Computed values

| Crystal | Space group | Case | Theory | Remark | Magnetic moment [μB per atom] | experimental value |
|---|---|---|---|---|---|---|
| LaNiO3 | C2/c | - | HISS | doubtful | 0.20 | - |
| monoclinic Cl2 H4 Mn1 O2 | C2/m | - | r²SCAN+D3(BJ) | not the ground state | 0.56 | - |
| MnFe3PtPd | Pmm2 | (110) surface, 6.4 Å film | DFT-HSE06 | - | 2.45 | - |
| tetragonal europium oxybromide | P4/nmm | - | DFT-PBEsol | - | 2.00 | - |
| KSr2RuO5 | Immm | (010) surface, 9.1 Å film | DFT-HSE06 | not the ground state; doubtful: the smearing may have much effect on the result | 0.33 | - |
| Mo6CoRh | Pm-3 | - | DFT-r2SCAN | - | 0.34 | - |
| FeZn2 | I41/amd | (001) surface, 5.4 Å film | HSEsol | - | 0.90 | - |
| CaRhCoP2 | I-4m2 | (100) surface, 3.9 Å film | DFT-PBEsol | - | 0.00 | - |
| tetragonal Mn-Rh-Al compound MnRh2Al3 | P4/mmm | - | HSEsol | - | 0.48 | - |
| tetragonal Co1 Hf2 Ir2 Ni1 Zr2 | P-4m2 | - | DFT-HSE06 | - | 0.26 | - |
| orthorhombic Eu-Ir-Sn compound EuIrSn2 | Cmcm | (001) face, t_film = 15.0 Å | DFT-HSE06 | - | 1.76 | - |
| L12 MnNi3 | Pm-3m | - | PBEsol+SOC | - | 1.18 | saturation moment per atom = 1.1 μB (Cu3Au type, 0 K, ordered state) |
| trigonal manganese gallium silicide (Mn2Ga2Si) | P-3m1 | (0001) face, t_film = 10.0 Å | DFT-HSE06 | - | 1.47 | - |
| monoclinic vanadium tin sulfide (V2Sn3S10) | C2/m | 2D form, 1 monolayer | HSE06+D3(BJ) | - | 0.13 | - |
| NpB12 | Fm-3m | (001) surface, 11.1 Å film | v2-sregTM | - | 0.28 | - |
| rhombohedral Ti-Ir-Co compound Ti4Ir2Co | R-3m | (0001) face, t_film = 13.8 Å | DFT-PBEsol | - | 0.11 | - |
| rhombohedral Fe-Co-Al compound Fe4CoAl2 | R-3m | (0001) face, t_film = 5.8 Å | PBEsol+SOC | - | 1.26 | - |
| tetragonal Fe-Co-Ga compound FeCo3Ga2 | P4/mmm | (110) face, t_film = 6.0 Å | DFT-HSE06 | - | 1.28 | - |
| hexagonal Hf-Mn compound HfMn2 | P63/mmc | (10-10) face, t_film = 12.6 Å | DFT-PBEsol | doubtful | 0.37 | - |
| tetragonal Fe-Pt-Al compound Fe2PtAl3 | P4/mmm | - | DFT-PBEsol | - | 0.06 | - |
| Sc-Co-Ga compound Sc2CoGa | - | (110) thin film, with a thickness of about 9 Å | DFT-PBEsol | not the ground state | 0.00 | - |
| tetragonal Br1 Cl5 Rb2 Ru1 | I4mm | - | DFT-r2SCAN | - | 0.22 | - |
| orthorhombic Ru-Ir-Co compound RuIrCo4 | Amm2 | (010) face, t_film = 3.9 Å | DFT-r2SCAN | - | 1.56 | - |
| rhombohedral Ti-Pd-Cu-Zn compound Ti2PdCu2Zn2 | R-3m | (10-11) face, t_film = 3.6 Å | DFT-HSE06 | - | 0.42 | - |